Computed values

| compound | space group | case | method | remark | result | experimental value |
|---|---|---|---|---|---|---|
| rubidium tetrachloroaurate (RbAuCl4) | P2_1/c | on the lattice of KAuCl4 | HSE06@PBE | - | computed Eg^dir 2.656 eV | - |
| gallium(III) sulfide (Ga2S3) | I4_1md | -2% uniaxial strain along [001] | HSE06 | - | computed band-gap energy 3.80 eV | unstrained Ga2S3 (α, monoclinic, Cc): optical gap = 3.44 eV |
| Ni6Pd3Pt | Pm | Pm order with 18% unlike pairs | PBEsol | - | mean atomic volume 12.3 A^3/atom | - |
| FrKNaP | P-3m1 | - | HSE06 | - | ΔHf -0.26 eV atom⁻¹ | - |
| AgIn2Zn | R-3m | -2.4% biaxial strain in the (0001) plane | r2SCAN | - | mean atomic volume 20.0 A^3/atom | - |
| C5H3BrN2O2 | P1 | at 4 GPa | optB88-vdW | - | harmonic average of the effective mass of holes over crystal directions 1.505 m₀ | - |
| Mn2Co4AlGe | P4/mmm | +1.5% uniaxial strain along [001] | MVS | - | magnetic moment per atom 1.32 Bohr magnetons per atom | - |
| AsHgP | C2 | - | r2SCAN | doubtful: it includes the strain energy of another functional's geometry | ΔHf 0.12 eV atom⁻¹ | - |
| CuLu5S2Se6 | R3m | - | PBEsol | - | ΔHf -1.60 eV atom⁻¹ | - |
| rhenium hexachloride (ReCl6) | P-31m | - | LDA | doubtful: the smearing may have much effect on the result | largest local spin magnetic moment μ_spin 0.000 μ_B | - |
| Cl6FeMg | R-3 | spins ferromagnetic | r2SCAN | - | magnetic moment per atom 0.50 Bohr magnetons per atom | - |
| ordered Zn0.25Hg0.75S | R3m | - | OFR2 | doubtful: it includes the strain energy of another functional's geometry | ΔHf -0.35 eV atom⁻¹ | - |